Computed values

| crystal | case | method | remark | result |
|---|---|---|---|---|
| Mo3Ga on Cd2SeTe(001) | - | r²SCAN with HSE06 band edges | this method failed its lab check | n-type SBH 0.13 eV; p-type SBH 0.97 eV |
| TiNb3O6 (11-20)/trigonal Pr2O3 (0001) | - | r²SCAN+rVV10 with HSE06 band edges | 4f levels left out | VBO (TiNb3O6 relative to Pr2O3) 2.35 eV; CBO (TiNb3O6 relative to Pr2O3) -1.49 eV |
| cubic C (110)/Cu2SiS3 (010) | - | r²SCAN+rVV10 with HSE06 band edges | - | VBO (C relative to Cu2SiS3) -0.61 eV; CBO (C relative to Cu2SiS3) 2.19 eV |
| film of cubic GeTe (100) on cubic ZnS (110) | - | r²SCAN+rVV10 | - | work of separation (WoS) 0.36 J/m²; shortest film–substrate distance 2.48 angstrom; interface dipole -0.65 eV |
| C in place of Si at the interface of SiO2 on Si(001), rough model | 1.69×10¹⁴ per cm² | r2SCAN | energies inside the oxide are probably several eV too high; a lone dopant may differ; an idealized interface; this method failed its lab check | total energy with the impurity replacing Si in the interior of Si minus that with it at the main interface site 0.84 eV; relative energy ΔE (Si site, Si atomic layer 6, main interface site = 0) 0.74 eV; energy for Si-site substitution in the third atomic layer of Si with respect to the main interfacial site 0.52 eV; ΔE vs. main interface site (Si site, atomic layer 1 of Si) 2.86 eV; substitutional impurity energy in the second atomic plane of silicon, referenced to the principal interface site 0.00 eV; relative energy of an interstitial in the bulk of SiO2 (main interface site as zero) 4.05 eV |
| Mg0.8Al0.2O1.1 on a Ge substrate | - | dielectric-dependent PBE0 | a learned potential made the glass; this method failed its lab check | calculated electronic band gap of the insulating layer 6.067 eV |
| InGaP2 (001) [zincblende (100)]/ZnSnAs2 (100), coincidence cell 4 | - | HSE06 | not checked against measurements | VBO (InGaP2 relative to ZnSnAs2) -0.49 eV; CBO (InGaP2 relative to ZnSnAs2) 0.64 eV |
| Mg substituting for Ga at the NiAl(001)/GaAs(001) interface | incorporated dose: 0.78x10^14 at/cm2 | r2SCAN | an idealized interface; this method failed its lab check on Si and Ge | electron Schottky barrier height shift, doped minus undoped 0.11 eV |
| film of ScSi (111) on Ag2ZnSnS4 (103) | - | r²SCAN+rVV10 | - | shortest film–substrate distance 2.19 angstrom; interface dipole -1.57 eV |
| hexagonal MoS2 (0001)/Ba2BiSbO6 (0001) | - | r²SCAN+rVV10 with HSE06 band edges | - | VBO (MoS2 relative to Ba2BiSbO6) -0.60 eV; CBO (MoS2 relative to Ba2BiSbO6) -1.85 eV |
| MoSe2/ZrS2 heterobilayer | - | r²SCAN+rVV10 with HSE06 band edges | - | CBO (MoSe2 relative to ZrS2) 1.131 eV |
| Nb5Si3 on top of Si (111), with Te segregation | - | r²SCAN with HSE06 band edges | this method failed its lab check | n-type SBH 0.33 eV; p-type SBH 0.79 eV |
| TiSi on top of H-terminated diamond (100) | - | r²SCAN with HSE06 band edges | this method failed its lab check | n-type SBH 4.84 eV; p-type SBH 0.45 eV |
| tetragonal GeO2 (110)/Ba2In2O5 (100) | - | r²SCAN+rVV10 with HSE06 band edges | - | VBO (GeO2 relative to Ba2In2O5) -3.00 eV; CBO (GeO2 relative to Ba2In2O5) -1.43 eV |
| Co impurity at the W site of the WSi2(110)/Si(001) heterointerface | incorporated dose: 1.12x10^14 at/cm2 | HSE06 | another sort of site lies lower; a coarse k-mesh; an idealized interface; the same calculation in r2SCAN failed its lab check | electron Schottky barrier height shift, doped minus undoped -0.02 eV |
| film of Ba2Nb5O9 (001) on Ta2Ni (110) | - | r²SCAN+rVV10 | - | work of separation (WoS) 2.99 J/m²; shortest film–substrate distance 2.11 angstrom; contact potential difference V_CPD -0.81 eV |
| film of RbLaO2 (10-14) on CuAlS2 (110) | - | r²SCAN+rVV10 | - | work of separation (WoS) 0.97 J/m²; shortest film–substrate distance 1.72 angstrom; interface dipole -2.86 eV |
| CuAlSe2 (101)/AgGaS2 (101), coincidence cell 3 | - | r²SCAN+rVV10 with HSE06 band edges | this method missed its lab check | VBO (CuAlSe2 relative to AgGaS2) 0.35 eV; CBO (CuAlSe2 relative to AgGaS2) 0.39 eV |
| film of BaZrO3 (100) on PbSe (100) | - | r²SCAN+rVV10 | - | work of separation (WoS) 1.14 J/m²; shortest film–substrate distance 2.79 angstrom; interface dipole -0.45 eV |
| film of Cu3PSe4 (110) on MnF2 (100) | - | r²SCAN+rVV10 | - | work of separation (WoS) 0.29 J/m²; shortest film–substrate distance 2.76 angstrom; interface dipole -0.64 eV |
| Ge0.71875Si0.28125–Sn0.125Si0.875 heterointerface (substrate: Si0.25Ge0.75(001)) | - | HSE06 with spin–orbit coupling | - | CBO (Sn0.125Si0.875 relative to Ge0.71875Si0.28125) -0.380 eV; VBO (Ge0.71875Si0.28125 relative to Sn0.125Si0.875) 0.231 eV; calculated energy gap of Ge0.71875Si0.28125 0.917 eV; calculated energy gap of Sn0.125Si0.875 0.768 eV |
| amorphous Mg0.8Si0.2O1.03N0.11 on 4H-SiC | - | dielectric-dependent PBE0 | a learned potential made the glass | calculated electronic band gap of the insulating layer 5.700 eV |
| BiI3 on InSe | - | r²SCAN+rVV10 with HSE06 band edges | this method failed a lab check: barrier for holes | VBO (InSe relative to BiI3) 0.319 eV |
| YCu5 on AlGaAs2(001) | - | r²SCAN with HSE06 band edges | this method failed its lab check | n-type SBH 0.70 eV; p-type SBH 1.04 eV |